Relaxed structures from a DFT study of NiCl adsorbed on Ni/Si-terminated NiSi(111) precovered with 5.2 I per nm²

They can include metastable forms and reference structures, such as a clean host or a free molecule. Learned potentials proposed many of the starting structures, and made any amorphous part.

A slab (ClI6Ni43Si48), relaxed in rev-vdW-DF2 with the first 51 atoms held:
98
Lattice="12.2077 0 0 -3.6401 9.4845 0 0 0 25" pbc="T T F"
Si 10.925 0.632 6
Si 5.643 3.794 6
Si 0.36 6.955 6
Ni 10.224 2.833 6.214
Ni 4.942 5.995 6.214
Ni -0.341 9.156 6.214
Si 5.426 0.475 6.349
Si 0.144 3.637 6.349
Si 7.069 6.798 6.349
Si 1.746 1.488 6.425
Si 8.671 4.65 6.425
Si 3.389 7.811 6.425
Ni 3.874 2.291 6.56
Ni -1.409 5.453 6.56
Ni 5.516 8.614 6.56
Si 8.455 1.331 6.774
Si 3.172 4.492 6.774
Si -2.11 7.654 6.774
Ni 6.365 2.25 7.511
Ni 1.083 5.412 7.511
Ni 8.008 8.573 7.511
Ni -0.119 1.743 7.78
Ni 6.806 4.905 7.78
Ni 1.523 8.066 7.78
Si 9.998 2.662 8.517
Si 4.716 5.824 8.517
Si -0.567 8.985 8.517
Ni 2.372 1.702 8.731
Ni 9.297 4.863 8.731
Ni 4.015 8.025 8.731
Si 6.102 0.357 8.942
Si 4.499 2.505 8.866
Si 0.82 3.518 8.942
Si -0.783 5.667 8.866
Si 7.745 6.68 8.942
Si 6.142 8.828 8.866
Ni 8.229 1.16 9.077
Ni 2.947 4.321 9.077
Ni -2.336 7.483 9.077
Si 0.603 0.2 9.291
Si 7.528 3.361 9.291
Si 2.246 6.522 9.291
Ni 10.721 1.119 10.028
Ni 5.438 4.28 10.028
Ni 0.156 7.441 10.028
Ni 4.236 0.612 10.296
Ni -1.046 3.773 10.296
Ni 5.879 6.934 10.296
Si 2.147 1.531 11.033
Si 9.072 4.692 11.033
Si 3.789 7.854 11.033
Ni 1.441 3.753 11.214
Ni 6.694 0.562 11.268
Ni 8.367 6.907 11.276
Si 8.852 1.385 11.397
Si 5.169 2.386 11.417
Si 3.58 4.543 11.411
Si -0.125 5.552 11.422
Si -1.705 7.727 11.386
Si 6.81 8.725 11.386
Ni 0.383 0.055 11.622
Ni 7.324 3.177 11.564
Ni 2.03 6.317 11.551
Si -0.299 2.251 11.779
Si 6.603 5.387 11.831
Si 1.279 8.536 11.826
Ni 9.777 3.158 12.615
Ni 2.831 0.002 12.668
Ni 4.452 6.296 12.705
Ni 4.922 8.953 12.749
Ni 3.309 2.631 12.835
Ni -1.978 5.776 12.837
Si 6.552 0.281 13.645
Ni 5.783 2.53 13.603
Si 1.293 3.443 13.553
Ni 0.51 5.686 13.594
Si 8.18 6.674 13.626
Ni 7.346 8.816 13.588
Si 2.579 6.682 13.885
Si 9.492 1.168 13.988
Ni -0.505 1.841 13.959
Si 7.884 3.083 13.96
Si 4.317 4.305 13.99
Si -1.113 7.518 14.006
Si -2.742 9.334 14.007
Ni 6.43 5.103 14.098
Ni 1.063 8.298 14.097
Si -1.03 4.123 14.229
Si 4.199 1.074 14.311
Si 5.736 7.399 14.296
Ni 8.933 4.881 14.851
I 3.021 5.1 16.2
I 0.596 1.137 16.282
Cl -1.556 4.194 16.34
I -0.059 7.55 16.426
I 7.108 5.009 16.622
I 5.173 8.367 16.593
I 4.502 1.711 16.753

A slab (ClI6Ni43Si48), relaxed in rev-vdW-DF2 with the first 51 atoms held:
98
Lattice="12.2077 0 0 -3.6401 9.4845 0 0 0 25" pbc="T T F"
Si 10.925 0.632 6
Si 5.643 3.794 6
Si 0.36 6.955 6
Ni 10.224 2.833 6.214
Ni 4.942 5.995 6.214
Ni -0.341 9.156 6.214
Si 5.426 0.475 6.349
Si 0.144 3.637 6.349
Si 7.069 6.798 6.349
Si 1.746 1.488 6.425
Si 8.671 4.65 6.425
Si 3.389 7.811 6.425
Ni 3.874 2.291 6.56
Ni -1.409 5.453 6.56
Ni 5.516 8.614 6.56
Si 8.455 1.331 6.774
Si 3.172 4.492 6.774
Si -2.11 7.654 6.774
Ni 6.365 2.25 7.511
Ni 1.083 5.412 7.511
Ni 8.008 8.573 7.511
Ni -0.119 1.743 7.78
Ni 6.806 4.905 7.78
Ni 1.523 8.066 7.78
Si 9.998 2.662 8.517
Si 4.716 5.824 8.517
Si -0.567 8.985 8.517
Ni 2.372 1.702 8.731
Ni 9.297 4.863 8.731
Ni 4.015 8.025 8.731
Si 6.102 0.357 8.942
Si 4.499 2.505 8.866
Si 0.82 3.518 8.942
Si -0.783 5.667 8.866
Si 7.745 6.68 8.942
Si 6.142 8.828 8.866
Ni 8.229 1.16 9.077
Ni 2.947 4.321 9.077
Ni -2.336 7.483 9.077
Si 0.603 0.2 9.291
Si 7.528 3.361 9.291
Si 2.246 6.522 9.291
Ni 10.721 1.119 10.028
Ni 5.438 4.28 10.028
Ni 0.156 7.441 10.028
Ni 4.236 0.612 10.296
Ni -1.046 3.773 10.296
Ni 5.879 6.934 10.296
Si 2.147 1.531 11.033
Si 9.072 4.692 11.033
Si 3.789 7.854 11.033
Ni 6.709 0.574 11.228
Ni 1.452 3.747 11.2
Ni 8.346 6.906 11.258
Si 8.856 1.393 11.406
Si 5.168 2.388 11.413
Si 3.594 4.538 11.414
Si -0.098 5.552 11.433
Si -1.714 7.694 11.405
Si 6.798 8.725 11.404
Ni 7.32 3.169 11.546
Ni 2.048 6.315 11.533
Ni 0.376 0.047 11.634
Si -0.285 2.254 11.779
Si 1.303 8.532 11.817
Si 6.579 5.385 11.856
Ni -0.821 9.475 12.623
Ni 9.724 3.124 12.743
Ni 4.433 6.281 12.704
Ni 3.303 2.657 12.818
Ni -1.974 5.75 12.79
Ni 4.927 8.972 12.785
Si 6.551 0.279 13.579
Ni 5.769 2.532 13.613
Si 1.325 3.523 13.567
Ni 0.517 5.726 13.626
Si 8.168 6.658 13.601
Ni 7.341 8.787 13.639
Si 7.797 3.355 13.927
Si 2.561 6.629 13.882
Si 9.598 1.133 14.017
Ni -0.422 1.877 13.965
Si -1.066 7.492 13.98
Ni 1.073 8.29 14.048
Si -2.727 9.304 14.034
Ni 6.339 5.15 14.121
Si 4.193 1.047 14.181
Si 4.23 4.265 14.177
Si -0.996 4.159 14.261
Si 5.643 7.404 14.339
Ni 9.021 5.002 14.873
I 0.442 1.083 16.323
I 8.593 1.774 16.342
Cl -1.263 4.585 16.369
I 4.364 7.716 16.529
I 0.629 9.475 16.522
I 3.294 4.059 16.561
I 7.231 5.402 16.62

A slab (ClI6Ni43Si48), relaxed in rev-vdW-DF2 with the first 51 atoms held:
98
Lattice="12.2077 0 0 -3.6401 9.4845 0 0 0 25" pbc="T T F"
Si 10.925 0.632 6
Si 5.643 3.794 6
Si 0.36 6.955 6
Ni 10.224 2.833 6.214
Ni 4.942 5.995 6.214
Ni -0.341 9.156 6.214
Si 5.426 0.475 6.349
Si 0.144 3.637 6.349
Si 7.069 6.798 6.349
Si 1.746 1.488 6.425
Si 8.671 4.65 6.425
Si 3.389 7.811 6.425
Ni 3.874 2.291 6.56
Ni -1.409 5.453 6.56
Ni 5.516 8.614 6.56
Si 8.455 1.331 6.774
Si 3.172 4.492 6.774
Si -2.11 7.654 6.774
Ni 6.365 2.25 7.511
Ni 1.083 5.412 7.511
Ni 8.008 8.573 7.511
Ni -0.119 1.743 7.78
Ni 6.806 4.905 7.78
Ni 1.523 8.066 7.78
Si 9.998 2.662 8.517
Si 4.716 5.824 8.517
Si -0.567 8.985 8.517
Ni 2.372 1.702 8.731
Ni 9.297 4.863 8.731
Ni 4.015 8.025 8.731
Si 6.102 0.357 8.942
Si 4.499 2.505 8.866
Si 0.82 3.518 8.942
Si -0.783 5.667 8.866
Si 7.745 6.68 8.942
Si 6.142 8.828 8.866
Ni 8.229 1.16 9.077
Ni 2.947 4.321 9.077
Ni -2.336 7.483 9.077
Si 0.603 0.2 9.291
Si 7.528 3.361 9.291
Si 2.246 6.522 9.291
Ni 10.721 1.119 10.028
Ni 5.438 4.28 10.028
Ni 0.156 7.441 10.028
Ni 4.236 0.612 10.296
Ni -1.046 3.773 10.296
Ni 5.879 6.934 10.296
Si 2.147 1.531 11.033
Si 9.072 4.692 11.033
Si 3.789 7.854 11.033
Ni 1.424 3.733 11.231
Ni 8.379 6.909 11.196
Ni 6.706 0.583 11.255
Si 8.855 1.377 11.406
Si 5.16 2.4 11.402
Si 3.569 4.545 11.395
Si -0.121 5.551 11.407
Si -1.689 7.71 11.418
Si 6.819 8.71 11.448
Ni 2.034 6.331 11.541
Ni -3.24 9.477 11.535
Ni 7.307 3.205 11.616
Si -0.343 2.21 11.827
Si 6.643 5.417 11.793
Si 1.298 8.549 11.852
Ni 9.748 3.167 12.625
Ni 4.447 6.278 12.705
Ni -0.845 9.447 12.733
Ni 3.289 2.647 12.79
Ni -1.986 5.834 12.825
Ni 4.93 8.926 12.808
Si 6.54 0.375 13.598
Ni 5.723 2.502 13.626
Si 1.266 3.436 13.579
Ni 0.492 5.697 13.597
Si 8.222 6.7 13.56
Ni 7.414 8.893 13.642
Si 0.896 0.305 13.867
Si 2.536 6.493 13.908
Si 9.491 1.197 13.986
Si 7.851 3.041 14.031
Si 4.314 4.301 14.004
Ni 6.479 5.083 13.996
Ni -0.567 1.979 14.07
Si -1.026 7.445 14.15
Ni 1.1 8.31 14.114
Si -1.089 4.225 14.184
Si 4.055 1.095 14.327
Si 5.863 7.353 14.293
Ni 3.693 8.173 14.923
I 7.386 4.324 16.332
I 3.197 4.997 16.287
Cl 1.907 8.354 16.309
I -0.995 3.181 16.531
I -1.91 7.346 16.546
I 3.227 1.419 16.668
I 5.663 8.116 16.779

A slab (ClI6Ni43Si48), relaxed in rev-vdW-DF2 with the first 51 atoms held:
98
Lattice="12.2077 0 0 -3.6401 9.4845 0 0 0 25" pbc="T T F"
Si 10.925 0.632 6
Si 5.643 3.794 6
Si 0.36 6.955 6
Ni 10.224 2.833 6.214
Ni 4.942 5.995 6.214
Ni -0.341 9.156 6.214
Si 5.426 0.475 6.349
Si 0.144 3.637 6.349
Si 7.069 6.798 6.349
Si 1.746 1.488 6.425
Si 8.671 4.65 6.425
Si 3.389 7.811 6.425
Ni 3.874 2.291 6.56
Ni -1.409 5.453 6.56
Ni 5.516 8.614 6.56
Si 8.455 1.331 6.774
Si 3.172 4.492 6.774
Si -2.11 7.654 6.774
Ni 6.365 2.25 7.511
Ni 1.083 5.412 7.511
Ni 8.008 8.573 7.511
Ni -0.119 1.743 7.78
Ni 6.806 4.905 7.78
Ni 1.523 8.066 7.78
Si 9.998 2.662 8.517
Si 4.716 5.824 8.517
Si -0.567 8.985 8.517
Ni 2.372 1.702 8.731
Ni 9.297 4.863 8.731
Ni 4.015 8.025 8.731
Si 6.102 0.357 8.942
Si 4.499 2.505 8.866
Si 0.82 3.518 8.942
Si -0.783 5.667 8.866
Si 7.745 6.68 8.942
Si 6.142 8.828 8.866
Ni 8.229 1.16 9.077
Ni 2.947 4.321 9.077
Ni -2.336 7.483 9.077
Si 0.603 0.2 9.291
Si 7.528 3.361 9.291
Si 2.246 6.522 9.291
Ni 10.721 1.119 10.028
Ni 5.438 4.28 10.028
Ni 0.156 7.441 10.028
Ni 4.236 0.612 10.296
Ni -1.046 3.773 10.296
Ni 5.879 6.934 10.296
Si 2.147 1.531 11.033
Si 9.072 4.692 11.033
Si 3.789 7.854 11.033
Ni 1.426 3.715 11.232
Ni 6.714 0.583 11.274
Ni 8.341 6.907 11.267
Si 8.858 1.41 11.384
Si 5.156 2.4 11.395
Si 3.574 4.535 11.406
Si -0.094 5.538 11.446
Si -1.723 7.68 11.394
Si 6.795 8.721 11.442
Ni 2.047 6.317 11.531
Ni 0.374 0.014 11.569
Ni 7.303 3.213 11.615
Si -0.344 2.224 11.815
Si 6.59 5.403 11.807
Si 1.317 8.528 11.816
Ni -0.812 9.468 12.565
Ni 9.747 3.168 12.678
Ni 4.427 6.277 12.715
Ni 3.274 2.674 12.804
Ni -1.996 5.763 12.781
Ni 4.916 8.962 12.813
Si 6.531 0.268 13.633
Ni 5.725 2.497 13.589
Si 1.276 3.513 13.635
Ni 0.477 5.767 13.637
Si 8.18 6.649 13.643
Ni 7.359 8.878 13.642
Si 0.951 0.205 13.884
Si 2.537 6.633 13.885
Si 9.446 1.22 14.003
Ni -0.519 1.963 14.04
Si 7.83 3.064 14.022
Ni 6.427 5.048 14.008
Si -1.119 7.523 13.976
Si 4.228 4.293 14.125
Ni 1.04 8.299 14.056
Si 4.131 1.047 14.159
Si -1.067 4.223 14.286
Si 5.739 7.34 14.295
Ni -2.934 7.885 15.224
I 10.595 1.26 16.348
I 7.411 4.264 16.315
I 4.036 0.071 16.496
I 3.265 4.091 16.493
I 4.842 7.598 16.623
I -0.866 4.977 16.672
Cl 8.868 7.683 17.29

A slab (I6Ni42Si48), relaxed in rev-vdW-DF2 with the first 51 atoms held:
96
Lattice="12.2077 0 0 -3.6401 9.4845 0 0 0 25" pbc="T T F"
Si 10.925 0.632 6
Si 5.643 3.794 6
Si 0.36 6.955 6
Ni 10.224 2.833 6.214
Ni 4.942 5.995 6.214
Ni -0.341 9.156 6.214
Si 5.426 0.475 6.349
Si 0.144 3.637 6.349
Si 7.069 6.798 6.349
Si 1.746 1.488 6.425
Si 8.671 4.65 6.425
Si 3.389 7.811 6.425
Ni 3.874 2.291 6.56
Ni -1.409 5.453 6.56
Ni 5.516 8.614 6.56
Si 8.455 1.331 6.774
Si 3.172 4.492 6.774
Si -2.11 7.654 6.774
Ni 6.365 2.25 7.511
Ni 1.083 5.412 7.511
Ni 8.008 8.573 7.511
Ni -0.119 1.743 7.78
Ni 6.806 4.905 7.78
Ni 1.523 8.066 7.78
Si 9.998 2.662 8.517
Si 4.716 5.824 8.517
Si -0.567 8.985 8.517
Ni 2.372 1.702 8.731
Ni 9.297 4.863 8.731
Ni 4.015 8.025 8.731
Si 6.102 0.357 8.942
Si 4.499 2.505 8.866
Si 0.82 3.518 8.942
Si -0.783 5.667 8.866
Si 7.745 6.68 8.942
Si 6.142 8.828 8.866
Ni 8.229 1.16 9.077
Ni 2.947 4.321 9.077
Ni -2.336 7.483 9.077
Si 0.603 0.2 9.291
Si 7.528 3.361 9.291
Si 2.246 6.522 9.291
Ni 10.721 1.119 10.028
Ni 5.438 4.28 10.028
Ni 0.156 7.441 10.028
Ni 4.236 0.612 10.296
Ni -1.046 3.773 10.296
Ni 5.879 6.934 10.296
Si 2.147 1.531 11.033
Si 9.072 4.692 11.033
Si 3.789 7.854 11.033
Ni 1.456 3.738 11.185
Ni 8.378 6.925 11.216
Ni 6.686 0.563 11.289
Si 8.84 1.364 11.397
Si 5.161 2.39 11.418
Si 3.58 4.544 11.418
Si -0.123 5.538 11.446
Si -1.699 7.742 11.37
Si 6.806 8.72 11.406
Ni 0.378 0.055 11.601
Ni 7.315 3.198 11.585
Ni 2.019 6.317 11.557
Si -0.309 2.259 11.818
Si 6.633 5.402 11.79
Si 1.265 8.532 11.836
Ni 9.768 3.147 12.572
Ni 2.809 0.016 12.68
Ni 4.444 6.296 12.705
Ni 3.297 2.651 12.847
Ni -2.002 5.803 12.799
Ni 4.916 8.937 12.786
Si 1.272 3.509 13.535
Ni 5.785 2.511 13.599
Ni 0.465 5.722 13.639
Si 8.193 6.679 13.558
Ni 7.331 8.851 13.609
Si 6.532 0.259 13.663
Si 2.563 6.665 13.896
Si 9.474 1.179 13.998
Ni -0.552 1.916 14.035
Si 7.902 3.043 14.002
Si 4.354 4.307 14.003
Ni 6.514 5.044 14.002
Si -1.185 7.542 13.996
Si -2.767 9.411 13.994
Ni 1.03 8.282 14.104
Si -1.125 4.168 14.214
Si 4.192 1.07 14.312
Si 5.801 7.322 14.279
I 7.866 4.487 16.249
I 3.096 5.056 16.222
I 0.604 1.25 16.29
I -0.152 7.393 16.414
I 5.526 8.024 16.684
I 4.505 1.616 16.774
